DFT results

When the reaction HfCl4 → HfCl3* + Cl* at a full inhibitor layer of methanesulfonic acid (bound by MeSO3H → CH3SO3* + ½ H2; 5.7 per nm²) on clean Ru(0001) (1.57 nm² supercell, gas pressure 10 Pa) is calculated with transition-state theory on rev-vdW-DF2//r2SCAN+rVV10 (remark: not checked against measurements; a product has no bond to the surface, and might desorb; from a constrained structure, not a true saddle; includes a rearrangement of the surface; the inhibitors move aside, over an unknown barrier; the product can fall back, so it assumes a further step that takes 1 s; the top may be a constrained point on the way into the layer; with estimated vibrations), the log10(r_net / s⁻¹) per site at 150 °C, competing reactions neglected is -7.0, the log10(r_net / s⁻¹) per site at 250 °C, competing reactions neglected is -6.0 and the log10(r_net / s⁻¹) per site at 350 °C, competing reactions neglected is -7.0. When the reaction O-[C3H9Si]* + SiH(NMe2)3 → O-SiH(NMe2)2* + [C3H9Si]NMe2 (SiH(NMe2)3 = tris(dimethylamino)silane) at a full inhibitor layer of (dimethylamino)trimethylsilane (bound by SiMe3(NMe2) + H* → SiC3H9* + C2H7N; 2.8 per nm²) on amorphous SiO2 film surface with an areal OH density of 4.1/nm² (1.45 nm² supercell, gas pressure 10 Pa) is calculated with transition-state theory on rev-vdW-DF2//r2SCAN+rVV10 (remark: not checked against measurements; one patch of a glass that a learned potential made; the slab has a lower form; with estimated vibrations), the log10(r_net / s⁻¹) per site at 150 °C, competing reactions neglected is -31.7, the log10(r_net / s⁻¹) per site at 250 °C, competing reactions neglected is -26.3 and the log10(r_net / s⁻¹) per site at 350 °C, competing reactions neglected is -22.6. When the reaction Mo(C6H6)* + H2 → MoH(C6H6)* + H* (with that H on an atom that held the fragment, with further changes of bonds) on amorphous Si3N4 with 4.3 NH2 and 4.3 NH per nm², carrying the product of Mo(C6H6)2 → Mo(C6H6)* + C6H6 (1.16 nm² supercell, gas pressure 10 Pa) is calculated with transition-state theory on HSE06-D3(BJ)//r2SCAN+rVV10 (remark: not checked against measurements; a lower path may exist; includes a rearrangement of the surface; its edge-sharing tetrahedra may be unusually reactive; one patch of a glass that a learned potential made; other bonds change too; the adsorbed molecule has a nearly broken bond; the precursor's own reaction is doubtful; the product can fall back, so it assumes a further step that takes 1 s; the slab has a lower form), the log10(r_net / s⁻¹) per site at 150 °C, competing reactions neglected is -14.0, the log10(r_net / s⁻¹) per site at 250 °C, competing reactions neglected is -12.3, the log10(r_net / s⁻¹) per site at 350 °C, competing reactions neglected is -12.1 and the log10(r_net / s⁻¹) per site at 450 °C, competing reactions neglected is -11.9. When the reaction SiMe2(nOct)(NMe2) → SiMe2(nOct)* + NMe2* (SiMe2(nOct)(NMe2) = (dimethylamino)dimethyl(octyl)silane) on clean W(110) (1.48 nm² supercell, gas pressure 10 Pa) is calculated with transition-state theory on optB88-vdW//r2SCAN+rVV10 (remark: r2SCAN+rVV10 missed its lab check on sticking probabilities; a lower path may exist; crowded by its periodic images; with estimated vibrations), the log10(r_net / s⁻¹) per site at 150 °C, competing reactions neglected is 1.5, the log10(r_net / s⁻¹) per site at 250 °C, competing reactions neglected is 3.4, the log10(r_net / s⁻¹) per site at 350 °C, competing reactions neglected is 4.0 and the log10(r_net / s⁻¹) per site at 450 °C, competing reactions neglected is 2.5.